Simulation summary

* ordered BaMg<sub>1.5</sub>Zn<sub>0.5</sub> (R-3m), H<sub>i</sub><sup>0</sup>, 24-atom supercell, elemental reference states: MACE-MPA-0 (machine-learned potential) defect formation energy -0.52 eV
* Al<sub>2</sub>In<sub>5</sub>P<sub>4</sub>Sb<sub>3</sub> (Cm), Sb<sub>In</sub><sup>0</sup> (site 1 of 5), 42-atom supercell, elemental reference states: r2SCAN defect formation energy 1.71 eV
* ordered W<sub>0.5</sub>Mo<sub>0.5</sub>STe (P-3m1), Vac<sub>Te</sub><sup>0</sup> (site 2 of 2), 48-atom supercell, elemental reference states: r2SCAN+rVV10 defect formation energy 1.90 eV
* MoRh<sub>2</sub>Zn (P4/mmm), Zn<sub>Mo</sub><sup>0</sup>, 32-atom supercell, elemental reference states: PET-OMAD-S (machine-learned potential) defect formation energy 0.14 eV
* Ba3Sr2Al5Sn (P-6m2), neutral Sr vacancy, 33-atom cell, from the pure elements: PBEsol (remark: doubtful) defect formation energy 1.50 eV
* AsLaNZn (P6<sub>3</sub>mc), N<sub>As</sub><sup>0</sup>, 32-atom supercell, elemental reference states: HSE06 (remark: doubtful: it includes the strain energy of another functional's geometry) defect formation energy 1.83 eV
* Ta2PtAl3 (R-3m), neutral Pt-on-Al antisite, 24-atom cell, from the pure elements: SevenNet-l3i5 (machine-learned potential) defect formation energy -0.87 eV
* CoCuP<sub>2</sub>Sr<sub>2</sub> (P-6m2), P<sub>Cu</sub><sup>0</sup>, 24-atom supercell, elemental reference states: r2SCAN defect formation energy 0.52 eV